Simulation summary

compound	space group	case	theory	remark	result
Sc₂C(112̄0) surface	P3̄m1	slab thickness = 6.6 Å	HSE06	-	density of states within about 0.2 eV of the Fermi level 0.331 states/eV per atom
Pd₆AgZn₂	Fmmm	-	LDA	-	density of states within about 0.2 eV of the Fermi level 0.566 states/eV per atom
marcasite-type RuN₂(100) surface	-	slab thickness = 8.1 Å	PBEsol	-	density of states within about 0.2 eV of the Fermi level 0.496 states/eV per atom
Y₃Ag₂In(101) surface	P4/mmm	slab thickness = 6.8 Å	r2SCAN	-	density of states within about 0.2 eV of the Fermi level 0.709 states/eV per atom
Sc₂PdAg	P4/mmm	-	HSE06	-	density of states within about 0.2 eV of the Fermi level 0.540 states/eV per atom; mean Fermi velocity 6.862 10⁵ m/s
BaCa₄Zn(110) surface	P4/mmm	slab thickness = 10.8 Å	r2SCAN+SOC	doubtful	density of states within about 0.2 eV of the Fermi level 1.211 states/eV per atom
TaIrCo(101̄0) surface	P6₃/mmc	slab thickness = 3.7 Å	r2SCAN	-	density of states within about 0.2 eV of the Fermi level 0.883 states/eV per atom
Sc₄RuPd₃(110) surface	P4/mmm	slab thickness = 11.3 Å	HSE06	doubtful	density of states within about 0.2 eV of the Fermi level 0.517 states/eV per atom
RhCoZnSn(110) surface	F4̄3m	slab thickness = 8.6 Å	MS-B86bl	-	density of states within about 0.2 eV of the Fermi level 0.460 states/eV per atom; spin polarisation near the Fermi level -8.09 %; largest spin moment on one atom 1.556 μB
PtBi2Se	R-3m	(11-20) surface, 5.9 Å film	TM	-	density of states within about 0.2 eV of the Fermi level 0.533 states/eV per atom
Ta₂Mn₃Si(101̄0) surface	P6₃/mmc	slab thickness = 4.2 Å	PBEsol	-	density of states within about 0.2 eV of the Fermi level 1.272 states/eV per atom; spin polarisation near the Fermi level -17.00 %; largest spin moment on one atom 2.853 μB
TiCrAlC	P-6m2	-	HSE06	-	density of states within about 0.2 eV of the Fermi level 0.457 states/eV per atom
ZrCoGa₂(001) surface	Cmcm	slab thickness = 9.5 Å	HSE06	-	density of states within about 0.2 eV of the Fermi level 0.254 states/eV per atom
Y₂ZrN₃(101̄0) surface	P3̄m1	slab thickness = 8.7 Å	vdW-DF3-opt2	-	density of states within about 0.2 eV of the Fermi level 0.353 states/eV per atom
Ca3La4	I4/mmm	-	HSE06	-	density of states within about 0.2 eV of the Fermi level 1.064 states/eV per atom
Ti₃TaNb	-	(110) film, thickness ≈ 10 Å, indices referred to the ordered cell, V substituted for the outermost Nb	BEEF-vdW	-	density of states within about 0.2 eV of the Fermi level 1.576 states/eV per atom; spin polarisation near the Fermi level -0.17 %; largest spin moment on one atom 1.481 μB